DFT results

Compound; Symmetry; Case; Theory; Remark; Result
•Si≡Si3 defect near the Al2O3/Si(001) interface; -; 0.5 Å into the Si from interface 2, the lower (001) face of Si against Al2O3, total charge 0, reaction: Si-H → bare Si + H in a nearby bond; RPBE + transition-state theory with a kT/h prefactor; "one path at one site in one model; the same calculation in HSE06 missed its lab check"; "log10 kf (kf in s⁻¹, ZPE-corrected) at 125 °C -14.3; log10 kf (kf in s⁻¹, ZPE-corrected) at 400 °C -3.0; log10(k_rev/s⁻¹) with zero-point energy correction at 125 °C 6.4; log10(k_rev/s⁻¹) with zero-point energy correction at 400 °C 9.3"
the transition state of the gas-phase reaction MoOF4 + Si(OCH3)(OSiH3)3 → MoO(OSi(OSiH3)3)F3 + CH3F; -; "singlet path; second reactant: a molecular model of a methoxy group; surface modeled: silica"; ωB97X-D3(BJ); -; "interatomic distance R(Mo-F) of the cleaving bond 2.05 Å; Mayer bond order of the scissile molybdenum–fluorine bond 0.42; interatomic distance R(C-O) of the cleaving bond 2.12 Å; Mayer bond order of the scissile carbon–oxygen bond 0.25; d(Mo–O) of the forming bond 1.97 Å; Mayer bond order between the bond-forming Mo and O atoms 0.60"
Si; Fd-3m; ordered Be-for-Si substitution (1 per 16 Si sites), charge-neutral Si15Be cell with F-43m symmetry; DFT-PBEsol; -; average cell edge a reduced to the host unit cell 5.393 Å
scission of chemisorbed SiF into F and Si adatoms on Si-terminated Mo5Si3(110); -; -; rev-vdW-DF2; "this method missed its lab check; the saddle has no imaginary mode on a rigid slab"; intrinsic activation energy of the surface step, from the adsorbed reactant 1.09 eV
Hf(OtBu)4 adsorbed on bare Cu2O(111); -; molecularly adsorbed at 0.81 per nm²; HSE06-D3//r2SCAN+rVV10; not checked against measurements; adsorption energy, defined as E(adsorbate/surface) − E(surface) − E(free adsorbate) -3.89 eV
hexagonal Zr5AgSb3; P6_3/mcm; structure optimized with r2SCAN; r2SCAN + spin-orbit coupling; -; vF (Fermi-surface average) 3.79 ×10⁵ m/s
non-crystalline SiO2 with 4.1 surface OH groups per square nanometer; -; "methoxo(methyl)bis(methylcyclopentadienyl)hafnium adsorbed on a full inhibitor layer of trimethoxy(propyl)silane (bound by Si(nPr)(OMe)3 + H* → SiC5H13O2* + CH4O; 2.8 per nm²), simulation cell cross-section 1.45 nm²"; r2SCAN+rVV10; "not checked against measurements; one patch of a glass that a learned potential made; the slab has a lower form"; adsorption energy for molecular (undissociated) adsorption, negative if favourable -0.69 eV
Ca and Ti co-doped wurtzite GaN (8.33% and 8.33% of cation sites, respectively); -; zero stress, one Ga40Ca4Ti4N48 special quasirandom structure (SQS), single-domain; DFT (r2SCAN); not checked against measurements; "C11 302 GPa; C12 130 GPa; C13 104 GPa; C33 303 GPa; C44 81 GPa"
tetragonal (P42/nmc) Hf0.5Zr0.5O2 with Ga on 6.25% of the cation sites and compensating vacancies on 1.56% of the O sites; -; clamped to the polar phase's (111) plane at -3% biaxial strain, in its own lowest orientation, one quasi-random Hf15Zr15Ga2O63 cell; DFT (r2SCAN); "the same calculation in r2SCAN+rVV10 missed its lab check; the tetragonal cell is distorted, and is tetragonal only on average"; "⟨ε^S⟩, static relative permittivity 24.7; static permittivity normal to the film at fixed strain, with its fourfold axis at about 55° to the film's normal 23.7; lowest eigenvalue of the clamped static dielectric tensor 16.8; middle eigenvalue of the static dielectric tensor at fixed strain 28.2; largest principal static εr at constant strain 29.1"
cyclo[CH(Si)CHCHCHCH]* on Co/Si-terminated CoSi2(110); -; -; rev-vdW-DF2; -; "sum of net atomic Bader charges over the adsorbate 0.17 e; ΔΦ_ads at an area of 1.21 nm² per adsorbate -0.55 eV; highest harmonic wavenumber of the adsorbate 3141 1/cm"
freestanding 6-cation-layer (001) slab cleaved from bulk C2/m β-Ga2O3; -; planes indexed in a 12.2 Å × 3.0 Å × 5.8 Å cell, no surface passivation, after in-plane cell relaxation, using pre-relaxation areas; one-shot HSE06 on r2SCAN+rVV10 orbitals and geometries; not checked against measurements; "E_surf (mean of both faces) 1.43 J/m^2; energy relative to the bulk β (C2/m) phase 277.7 meV per cation"
Al on Ga's site with added H near the interface of amorphous HfO2 on amorphous InGa3Zn2O8; -; 3.0 Å into the amorphous InGa3Zn2O8 from interface 1; hybrid DFT (HSE06); "one site in one model; not checked against measurements"; "binding energy of H relative to interstitial H at 4.9 Å into the amorphous InGa3Zn2O8, positive for bound, EF at the a-InGa3Zn2O8 VBM 0.04 eV; H binding energy relative to interstitial H 4.9 Å into a-InGa3Zn2O8, positive if bound, EF at midgap of a-InGa3Zn2O8 0.04 eV; E_bind (> 0 if bound) relative to interstitial H 4.9 Å into amorphous InGa3Zn2O8, EF at CBM (a-InGa3Zn2O8) 0.04 eV"